First-principles data

Crystal; Case; Method; Remark; Result
180° domain wall on the (110) plane in tetragonal PbTiO₃; held at its room-temperature lattice; r2SCAN; not checked against measurements; "γDW 172.8 mJ/m²; energy barrier for domain-wall motion by one step, per unit area 74.4 mJ/m²; ΔP across the domain wall 185.2 μC/cm2"
180° domain wall on the (100) plane in tetragonal BaTiO₃; biaxially strained by -1.5% in the plane perpendicular to the polarization; LDA on r2SCAN+rVV10 geometries; not checked against measurements; γDW 19.8 mJ/m²
180° domain wall on the (101̄0) plane in wurtzite SiC; IDB* wall with zigzag geometry; RPA@r2SCAN on r2SCAN+rVV10 geometries; "not checked against measurements; in a short cell, with convergence untested"; "γDW 498 mJ/m²; energy barrier for domain-wall motion by one step, per unit area 1050.0 mJ/m²"
180° domain wall on the (314̄0) plane in wurtzite BN; IDB*-type boundary kinked every 3½ cells, advancing by displacement of its kinks, biaxially strained by -4% in the plane normal to the polar axis; LDA on r2SCAN+rVV10 geometries; not checked against measurements; γDW 1148.8 mJ/m²
180° domain wall on the (314̄0) plane in wurtzite CuI; IDB* model, kink interval 3½ cells, step mechanism: kink motion; r2SCAN; not checked against measurements; "γDW 26.5 mJ/m²; energy barrier for domain-wall motion by one step, per unit area 32.9 mJ/m²; ΔP across the domain wall 52.3 μC/cm2"
180° domain wall on the (101̄0) plane in wurtzite Al₀.₇₅₀Yb₀.₂₅₀N; zigzag IDB* wall, 1 random configuration, cell size 216 sites; LDA on r2SCAN+rVV10 geometries; not checked against measurements; "γDW 140 mJ/m²; mean Eb for domain wall motion by one step, wall kept flat 388 mJ/m²"
the 180° domain wall on (10-10) in R3c LiTaO3; the X wall, at -1% biaxial strain across the polar axis; r2SCAN+rVV10; "not checked against measurements; the cell's two walls differ"; "γDW 101.8 mJ/m²; energy barrier for domain-wall motion by one step, per unit area 19.0 mJ/m²; critical electric field for barrier-free rigid-wall translation at 0 K 3.8 MV/cm"
180° domain wall on the (101̄0) plane in wurtzite Al₀.₀₈₃Ga₀.₉₁₇N; zigzag IDB* wall, 1 random configuration, cell size 216 sites; r2SCAN+rVV10; not checked against measurements; "γDW 341 mJ/m²; mean Eb for domain wall motion by one step, wall kept flat 573 mJ/m²"